Calculated properties

Ag diffusion along the coincidence interface of Cu(111) with Ta-terminated WC-type TaN(0001), matched at 4:3 surface cells, rotated by 30°, TaN strained by -0.6% and -0.6%
functional: r2SCAN
remark: this method missed its lab check; an idealized interface
segregation energy referenced to the solute's lowest-energy site in bulk Cu (negative values favor segregation): -0.02 eV

Si at the Σ9 (114)[1-10] symmetric tilt grain boundary in fcc Cu, 0.92 solutes per nm² of boundary
functional: r2SCAN
remark: this method missed its lab check; a lower structure may exist
segregation energy at the most stable site, relative to the most stable site in bulk Cu (negative = bound): -0.12 eV